* O vacancy holding one H in amorphous In-Hf oxide (In:Hf = 5:1), avg. over sites: HISS + transition-state theory with r²SCAN prefactors (remark: a learned potential made the glass; not checked against measurements; in r2SCAN it would probably ionise first at some sites) lg(k/s⁻¹) for the lowest-barrier H jump from metal to metal at 100 °C in charge state +1 -4.8, lg(k/s⁻¹) for the lowest-barrier H jump from metal to metal at 250 °C in charge state +1 0.2, lg(k/s⁻¹) for the lowest-barrier H jump from metal to metal at 400 °C in charge state +1 2.9
* 2H-aluminum nitride, aluminum-site arsenic (AsAl), charge +1, spin 1/2, about Cs symmetry, nucleus: Al with 4 N at 1.88 to 1.90 Å, 8.01 Å from the atom with the most spin, mean of 2 alike: r²SCAN on HSE06 geometries (remark: this charge is never the stable one) ²⁷Al quadrupolar coupling constant 1.73 MHz, net spin within the atom's Voronoi cell 0.002 electrons
* a-InGaO (In:Ga = 1:2), H atom (of a hydroxyl; nearest O at 0.976 and 2.05 Å; its O has Ga at 1.92 Å (which has 4 O), In at 2.13 Å (6 O)) at interstitial H (charge +1; as a hydroxyl; nearest metals Ga at 2.5 Å, In at 2.6 Å, Ga at 2.7 Å, Ga at 2.8 Å and In at 3.2 Å): DFT-r2SCAN (remark: such values missed their lab check, which had only other elements; a learned potential made the glass) C_Q (e²qQ/h) of ²H 0.260 MHz, η (EFG) 0.08
* Ar at the Σ5 (310)[001] symmetric tilt grain boundary in fcc Cu, substituting on the most compressed Cu site, one solute atom per 0.81 nm²: DFT-r2SCAN (remark: this method missed its lab check) segregation energy relative to a substitutional site in bulk Cu (negative = favorable segregation) -0.95 eV
* interstitial F atom beneath the ZrSi2(021) surface with Si termination, lattice axes ordered c < a < b, 1.6 F/nm², most favourable site in the 2.58–5.16 Å subsurface region: r²SCAN+rVV10 on rescaled rev-vdW-DF2 geometries (remark: the same calculation in rev-vdW-DF2 missed its lab check on pure metals) absorption energy E_abs of F referenced to HF(g) − 1/2 H2(g) (negative when exothermic) 1.36 eV, energy difference ΔE with respect to F at the surface adsorption site 2.91 eV
* bare GaN(10-10) surface, C atom (bonded to 3 H and N; one of 8 alike) of intact adsorbed Ti(NMe2)4, surface coverage 1.01 nm⁻²: r²SCAN on r²SCAN+rVV10 geometries (remark: partly dissociated, with a bond stretched by over 18%) Bader charge on C in the ground state 0.32 e, final-state partial charge on C from Bader analysis, including the charge of the core hole -0.79 e, ΔN_Bader of the adsorbate (core-hole state minus ground state, overestimates charge transfer) 0.18, spread of initial-state C 1s binding-energy shifts over like sites (maximum minus minimum) 0.54 eV
* amorphous Si40O40N18C10H14 cell representing SiOCN with 11 at.% H, reaction Si-O + H2S → Si-SH + H-O of one molecule with one Si-O bond, at one 1.61 Å bond picked as typical, with the attacked Si bonded to 2 O, 1 N and 1 C, and the leaving O to 2 Si at an angle of 152° to the bond, with the molecule beside it, before it reacts: r²SCAN+rVV10 (remark: the glass is a bond-switching model) Bader effective charge of the Si being attacked 3.10 e, QTAIM charge of the leaving O atom -1.64 e, Bader charge of the sulfur from the molecule 0.09 e, transferred-H Bader charge -0.02 e
* amorphous In2O3, O atom (bonded to 4 In; 2.72 Å from the defect) at interstitial H (charge +1; as a hydroxyl; nearest metals In at 2.5 Å, In at 2.6 Å, In at 2.7 Å, In at 2.8 Å and In at 3.0 Å): DFT-r2SCAN (remark: such values missed their lab check; a learned potential made the glass; the sign means little, as η is near 1) ¹⁷O NMR quadrupolar coupling parameter C_Q -0.81 MHz, η (EFG) 0.99